According to LC-ωPBE-D3(BJ)/SMD//B3LYP-D4, hydrolytic Si–N scission by the acid H₃O⁺(aq) in a Si(NHSiH₃)(NH₂)₂-NH₂ cluster representing silicon nitride (3 additional explicit waters, etchant concentration 1 mol/L, associative mechanism, alternative to the lowest-energy path located) (remark: this method missed its lab check; ωB97M-V's Si-N barriers are far below those from measured etch rates) has a maximum Gibbs energy rise from the reactants or any minimum to a later transition state at 25 °C of 37.3 kJ mol⁻¹.
According to HSE06, AlB2-type YB₂ in P6/mmm (crystal structure from r2SCAN) has an average carrier speed at the Fermi level of 7.64 ×10⁵ m/s.
According to HSE06 on r²SCAN+rVV10 geometries, a free-standing (011) film of 7 cation layers cut from monoclinic (P21/c) Hf0.5Zr0.5O2 (Hf and Zr in alternate planes, bare) (remark: not checked against measurements; the k-mesh can miss a band edge) has an ionization energy (IE) on the side with the higher vacuum energy of 7.14 eV, an IP (surface with the lower vacuum level) of 6.72 eV, a higher-vacuum-level-side electron affinity of 2.12 eV, an electron affinity E_ea of the termination with the lower vacuum energy of 1.69 eV and a calculated E_gap (counting any surface states) of 5.03 eV.
According to scalar-relativistic Hartree-Fock, an isolated pair of neutral Se and Ta atoms (lowest electronic state found, relative to the separate atoms) (remark: not checked against measurements; lacks spin-orbit coupling, which matters here) has an interaction energy ΔE_int at 1.6 Å of 13.46 eV, an interaction energy ΔE_int at 1.8 Å of 3.268 eV and an interaction energy ΔE_int at 2 Å of -1.057 eV.
According to LAK, Hg₃Tl in Pm-3m (crystal structure from r2SCAN) has a Sharvin conductance per unit area through the (001) plane of 0.505 ×10¹⁵ S/m², a Sharvin conductance per unit area through the (110) plane of 0.513 ×10¹⁵ S/m² and a Sharvin conductance per unit area through the (111) plane of 0.522 ×10¹⁵ S/m².
At the r²SCAN+rVV10 level, monoclinic (P21/c) ZrO2 with Ce on 12.5% of the cation sites (clamped to the polar phase's (111) plane at +2% biaxial strain, in its own lowest orientation, one quasi-random Zr28Ce4O64 cell) shows an effective number of nearest neighbors of Ce of 6.6, an average bond length of Ce of 2.258 angstrom, an effective number of nearest neighbors of Zr of 6.7, an average bond length of Zr of 2.147 angstrom, an effective number of nearest neighbors of O of 3.3 and an average bond length of O of 2.154 angstrom.
At the r²SCAN+rVV10//rev-vdW-DF2 level, the Ta₂Br₁₀ crystal (C2/m molecular crystal with 3 formula units in the primitive unit cell) (remark: the same calculation in rev-vdW-DF2 missed its lab check on differences between like compounds; melting and decomposition are ignored) shows a vapour pressure at 25 °C expressed as log₁₀(p/Pa) of -1.8, a vapour pressure at 75 °C expressed as log₁₀(p/Pa) of 0.7, a vapour pressure at 125 °C expressed as log₁₀(p/Pa) of 2.4, a vapour pressure at 175 °C expressed as log₁₀(p/Pa) of 3.8 and a sublimation temperature at 1 Torr vapor pressure of 388 K.
At the DLPNO-CCSD(T)/CBS//B3LYP-D4 plus ωB97M-V/SMD solvation level, HO₂⁻-mediated Ge–H bond oxidation of the SiGe model cluster GeH(SiH₃)F–H in aqueous solution (stepwise oxidation mechanism, 3 additional explicit waters, etchant concentration 1 mol/L) (remark: this method missed its lab check; ωB97M-V's barriers for Ge and SiGe are far above those from measured etch rates) shows a maximum Gibbs energy rise from the reactants or any minimum to a later transition state at 25 °C of 101.7 kJ mol⁻¹ and a base-10 logarithm of the per-bond Eyring rate in s⁻¹ at 25 °C and an etchant concentration of 1 mol L⁻¹ of -5.0.
At the DD-PBE0 level, the N-for-O substitution in amorphous In-Ga oxide with 2 In to every 1 Ga (in place of an O atom that was bonded to Ga at 1.92 and 1.94 Å and In at 2.06 Å, Fermi level at the bottom of the conduction band, with 1/2 N₂ and 1/2 O₂ as references) (remark: a learned potential made the glass; not checked against measurements, and a related check on crystals missed; a single hole may be bound too weakly; one site in one model) shows a defect formation energy, q = 0 of 4.21 eV.
At the PBEsol + transition-state theory with r²SCAN vibrations level, PdSi in Pnma (0.2 at.% excess Pd) (remark: the same calculation in r2SCAN missed its lab check on diffusion in compounds; a lower path may exist) shows an E_a of the net-transport (non-tracer) diffusivity of Si along a at 300 °C of 1.39 eV, a log₁₀(D_a / cm² s⁻¹) for net Si transport at 100 °C (non-tracer) of -21.9, a log₁₀(D_a / cm² s⁻¹) for net Si transport at 300 °C (non-tracer) of -15.3 and a log₁₀(D_a / cm² s⁻¹) for net Si transport at 400 °C (non-tracer) of -13.5.
According to r²SCAN on r²SCAN+rVV10 geometries, a C atom (bonded to H, 2 C and Mg; one of 4 alike) of intact adsorbed MgCp2 on bare AlN(10-10) (coverage 1.08 per nm²) (remark: partly dissociated, with a bond stretched by over 18%) has a ground-state q_Bader(C) of -0.21 e, a net Bader charge of the core-ionized carbon atom, core-hole charge included of -1.29 e, a Bader electrons gained by the adsorbate upon core-hole creation (overestimates the charge transfer) of 0.20 and a CLS_max − CLS_min for C 1s over like atoms (initial state) of 0.17 eV.
At the vdW-DF2 level, AlMe adsorbed on bare Cu(111) (undissociated, 1.14 molecules/nm²) (remark: the same calculation in r2SCAN+rVV10 missed its lab check) shows an E_ads (negative for stable adsorption) of -2.04 eV.